Simulation summary

The band of the symmetric C-H stretch of CH3 bonded to Al (2 modes per cell) at the reacting site after the step O-SiMe3* + AlMe3 → O-AlMe2* + SiMe4 (earlier: SiMe3(NMe2) binds at O-H and loses NMe2 as HNMe2) on α-cristobalite SiO2(101) with 4.9 single silanols per nm² (1.6 nm² cell) was studied in r2SCAN+rVV10 (remark: the product may have lower forms), where its mean length of the bonds involved in the stretch equals 1.098 Å and its Cartesian interatomic force constant along the bond equals 29.2 eV/Å².